Calculated properties

Q: What does r2SCAN give for Ta12TiW2Zr (Fm-3) (+1% uniaxial strain along [110])?
A: The calculated VBM–CBM gap is 0.00 eV.

Q: What does MACE-MPA-0 (machine-learned potential) give for Y2SiWO8 (I-4) (remark: without LO-TO splitting)?
A: The maximum zone-center phonon frequency (no LO-TO splitting) is 874 cm^-1.

Q: What does DD-r2SCANH give for As4KN3O6 (P6/mmm)?
A: The onset energy of strong light absorption (abs. coeff. 10/μm) is 6.121 eV, the reflectance R at λ = 589 nm is 8.606 %, the real refractive index (589 nm) is 1.830, the extinction coefficient k at 589 nm is 0.000, the real refractive index (193 nm) is 2.450 and the extinction coefficient k at 193 nm is 0.645.

Task: estimate the PBEsol result for BaIrLa2 (R-3m).
Answer: single-crystal elastic constant C13 9.59 GPa, single-crystal elastic constant C33 31.47 GPa, single-crystal elastic constant C44 5.75 GPa, polycrystalline Poisson's ratio ν (Hill average) 0.300, v_L (polycrystal) 2.314 km/s and S-wave velocity of the polycrystalline material 1.238 km/s